## ruthenium monosilicide (RuSi) (#221), isotropic in-plane tensile strain, (110) orientation, out-of-plane lattice spacing optimized
RPBE results
mean in-plane true stress σ$_{∥}$ (biaxial ε = 0.8%): 2.85 GPa
mean in-plane true stress σ$_{∥}$ (biaxial ε = 2%): 6.79 GPa
mean in-plane true stress σ$_{∥}$ (biaxial ε = 4%): 12.5 GPa